Computed values

natrite (disodium carbonate), +2% (010) biaxial strain, out-of-plane dimension fixed
functional: r2SCAN meta-GGA
strain energy E$_s$: 2.905 meV atom⁻¹
average in-plane stress (tensile positive): 2.209 GPa

InNaO (space group P4/mmm, tetragonal), under biaxial strain of +0.75% in the (001) plane
functional: CHGNet 0.3.0 (machine-learned potential)
strain energy E$_s$: 0.433 meV atom⁻¹
average in-plane stress (tensile positive): 0.461 GPa

19H-carborundum, +3% (0001) biaxial strain, out-of-plane dimension fixed
functional: r2SCAN meta-GGA
strain energy E$_s$: 34.06 meV atom⁻¹
average in-plane stress (tensile positive): 16.59 GPa

WSSe, free-standing 2D crystal, both in-plane lattice constants changed by -1.6%
functional: CHGNet 0.3.0 (machine-learned potential)
strain energy E$_s$: 6.463 meV atom⁻¹
average in-plane stress (tensile positive): -2.107 N/m

InAl5N6 (space group Cm), +2.4% biaxial strain in the (100) plane, other dimensions held
functional: DFT (PBEsol)
strain energy E$_s$: 16.71 meV atom⁻¹
average in-plane stress (tensile positive): 9.660 GPa

ordered BaZr$_{0.5}$Ti$_{0.5}$O$_3$ (space group Amm2, orthorhombic), under biaxial strain of -2% in the (100) plane
functional: rigid-ion Morse (force field)
remark: doubtful
strain energy E$_s$: 12.33 meV atom⁻¹
average in-plane stress (tensile positive): -7.439 GPa

Ba$_2$SrTi$_3$O$_9$ (space group Cmmm, orthorhombic), -2.4% [010] uniaxial strain
functional: rigid-ion Morse (force field)
strain energy E$_s$: 5.689 meV atom⁻¹
uniaxial stress σ (positive in tension): -6.130 GPa

Ga3AlAs4 (space group Cm), +1% biaxial strain in the (001) plane, other dimensions held
functional: MACE-MPA-0 (machine-learned potential)
strain energy E$_s$: 2.274 meV atom⁻¹
average in-plane stress (tensile positive): 1.500 GPa

AuAg$_3$In (space group R3m, rhombohedral), under biaxial strain of +1.5% in the (0001) plane
functional: SevenNet-l3i5 (machine-learned potential)
strain energy E$_s$: 2.070 meV atom⁻¹
average in-plane stress (tensile positive): 1.133 GPa

Ti2CSi (space group Pmm2), +1.6% biaxial strain in the (001) plane
functional: MACE-MPA-0 (machine-learned potential)
strain energy E$_s$: 4.341 meV atom⁻¹
average in-plane stress (tensile positive): 3.167 GPa

WMo$_2$ (space group Fmmm, orthorhombic), +4.5% [001] uniaxial strain
functional: PET-OMat-S (machine-learned potential)
strain energy E$_s$: 28.64 meV atom⁻¹
uniaxial stress σ (positive in tension): 12.72 GPa

magnesium monoxide (MgO), under biaxial strain of +4.5% in the (111) plane
functional: LAK
strain energy E$_s$: 43.59 meV atom⁻¹
average in-plane stress (tensile positive): 16.15 GPa

ZrTaCN (space group P3m1, trigonal), under biaxial strain of -0.5% in the (0001) plane
functional: PET-OMAD-S (machine-learned potential)
strain energy E$_s$: 1.060 meV atom⁻¹
average in-plane stress (tensile positive): -3.051 GPa

HfWN (space group P31m, trigonal), under biaxial strain of +0.8% in the (11-20) plane
functional: SevenNet-0 (machine-learned potential)
strain energy E$_s$: 1.711 meV atom⁻¹
average in-plane stress (tensile positive): 2.476 GPa

HfFe$_6$Ga$_6$ (space group Immm, orthorhombic), +3% (001) biaxial strain, out-of-plane dimension fixed
functional: PET-OMat-S (machine-learned potential)
strain energy E$_s$: 21.20 meV atom⁻¹
average in-plane stress (tensile positive): 7.726 GPa

Cu$_2$ZnGeTe$_4$ (space group I-42m, tetragonal), uniaxially strained by +3% along [001], zero transverse strain
functional: r2SCAN meta-GGA
strain energy E$_s$: 5.662 meV atom⁻¹
uniaxial stress σ (positive in tension): 2.174 GPa